First-principles data

Compound & Space group & System & Theory & Remark & Result \\
\hline
the aqueous cleavage of the Si-N bond of Si(OH)2F-NHSiH3 (a cluster model of silicon nitride) by H2F3⁻ & - & 3 further explicit waters, etchant at 1 mol/L, an alternative to the lowest path found, associative path & r2SCAN-D4/SMD//B3LYP-D4 & this method missed its lab check; ωB97M-V's Si-N barriers are far below those from measured etch rates & Gibbs free energy barrier at 25 °C (largest rise from the reactants or any preceding minimum) 35.2 kJ mol⁻¹ \\
α-quartz SiO2 & P3221 & interstitial B, net spin 1 μB at charge +2 and 0 μB at charge +1, in a metastable form at charge +1 & HISS + one-dimensional multiphonon theory with HSE06 coupling & one charge is never the lowest (negative U); one vibration describes it poorly; other routes probably dominate; depends on where the coupling is taken; such values missed their lab check badly, and real capture can be far faster & direct MPE electron capture cross section at 300 K (initial charge +2) 1.5e-18 cm² \\
wurtzite GaN & No. 186 & In–Be defect pair (In_Ga–Be_Ga), charge 0, spin 1/2, about C1 symmetry, nucleus: Ga with 4 N at 1.93 to 1.96 Å, 1.94 Å from the atom with the most spin & PBEsol on HSE06 geometries & - & nuclear quadrupole coupling constant (NQCC) of gallium-69 12.7 MHz; local spin population from Voronoi analysis -0.001 electrons \\
MgF2 & P42/mnm & rutile-type structure, in tension along [001], other stresses relaxed & PBEsol & not checked against measurements; in r2SCAN an instability sets in before the peak & engineering tensile strain at peak stress 32.5 % \\
single tungsten atom on the (100) face of tantalum & - & - & r2SCAN+rVV10 & - & nearest-neighbor Ta distance at the lowest-energy site 2.58 angstrom; Δz from the clean surface's topmost atom, at the most stable binding site 1.49 angstrom; Bader charge in the most favourable adsorption site -0.91 e; unsigned Hirshfeld spin moment of the adatom in its ground-state adsorption site 0.00 μB \\
TiSi & Pnma & K on Ti's site & RPBE on r2SCAN geometries & not checked against measurements & solution energy of K relative to bulk K and bulk Ti 6.01 eV \\
bixbyite In2O3 & No. 206 & As incorporated on the O sublattice (As_O), net spin 1 μB at charge +2 and 0 μB at charge +1 & HSE06 & it has rearranged away from the named sites; one charge is never the lowest (negative U); the host also self-traps holes; such values missed their lab check & luminescence band width at 0 K for capture of a hole by the defect with charge +1 0.39 eV \\
Al2O3-covered Al0.25Ga0.75N(0001) & - & added F atom (bonded to 2 Al at 1.90 to 2.10 Å and 1 Ga at 1.98 Å; 0.8 Å into the amorphous Al2O3 from the interface at the Ga face (0001) of Al0.25Ga0.75N) at an O vacancy with added F (charge +1; 0.8 Å into the amorphous Al2O3 from the interface at the Ga face (0001) of Al0.25Ga0.75N) in a stack & HSE06 ΔSCF & atoms' shifts narrowly missed their lab check; one small model of the interface; the glass has partly ordered & fluorine 1s core-electron binding energy (ref. Al0.25Ga0.75N VBM, single-line experimental calibration) 684.74 eV \\
h-BN & P63/mmc & Mg on B's site next to Mg on B's site, at the measured lattice, charge 0 & r2SCAN & - & Bader charge of one N atom 3.6 Å from the defect center -2.25 e; Bader charge of one B atom 3.7 Å from the defect center 2.18 e \\
amorphous indium gallium zinc oxide with an atomic ratio of In:Ga:Zn = 1:4:1 & - & O atom (neighbours Zn at 1.93 Å (which has 5 O), Zn at 1.95 Å (4 O), Ga at 2.05 Å (5 O), In at 2.47 Å (4 O); 3.47 Å from the defect) at an O vacancy (charge 0; the missing O was bonded to 1 In, 1 Ga and 1 Zn; nearest metals Ga at 1.5 Å, In at 1.8 Å, Zn at 2.5 Å, Ga at 3.3 Å and Ga at 3.5 Å) & r2SCAN ΔSCF & not checked against measurements; a learned potential made the glass & O 1s binding energy relative to the average for oxygen in the defect-free film -0.75 eV \\
rock-salt TaC & Fm-3m & interstitial N, in the lowest form on its migration path & r2SCAN & not checked against measurements & Ω_rel 10.7 Å³ \\
monoclinic Ga2O3 & - & In–Be defect pair (In_Ga–Be_Ga), charge +1, spin 1, on the Ga site with 4 O at a mean 1.84 Å and the Ga site with 6 O at a mean 2.00 Å, about C1 symmetry, nucleus: Ga with 6 O at 1.91 to 2.11 Å, 4.19 Å from the atom with the most spin & PBEsol on HSE06 geometries & the sign means little, as η is near 1 & nuclear quadrupole coupling constant (NQCC) of gallium-69 12.0 MHz \\
Os & P63/mmc & Hf on Os's site & optB86b-vdW on r2SCAN geometries & not checked against measurements & heat of solution of Hf from bulk hafnium -0.43 eV \\
the reaction HCOOH* → HCO* + OH* on Ru(0001) precovered with 1.3 (Cp) per nm² & - & 1.59 nm² cell & rev-vdW-DF2 & not checked against measurements; an adsorbed state may be short-lived & surface reaction energy ΔE, each adsorbate in its own cell -0.52 eV \\
Ga-Zn-O in the amorphous phase (Ga:Zn at. ratio 1:1) & - & Zn atom (bonded to 4 O; 3.85 Å from the defect) at an O vacancy holding two H (charge +2; as one H on metal and a hydroxyl; the missing O was bonded to 2 Ga and 1 Zn; nearest metals Ga at 1.9 Å, Ga at 1.9 Å, Ga at 3.5 Å, Zn at 3.8 Å and Ga at 3.8 Å) & HSE06 on r2SCAN geometries & such values missed their lab check; a learned potential made the glass; includes a lasting rearrangement of the glass & ⁶⁷Zn quadrupolar coupling constant C_Q 25.6 MHz \\
bare (001)-oriented monoclinic ZrO2 surface & - & etch step *Zr + *OH + HCl(g) → *Zr-Cl + H2O(g) (HCl turning OH into H2O; once the site has reacted with 1 HCl), 1.07 nm² cell & transition-state theory on HSE06-D3(BJ)//r2SCAN+rVV10 & not checked against measurements; a lower path may exist; the reference surface relaxed to a lower form; the surface is metastable, as it has a lower form; this method's largest rise lies between other states & log10 of the rate constant in s⁻¹ for reaction from the adsorbed state at 25 °C 7.6; log10 of the rate constant in s⁻¹ for reaction from the adsorbed state at 250 °C 9.4; log10 of the rate constant in s⁻¹ for reaction from the adsorbed state at 600 °C 10.4 \\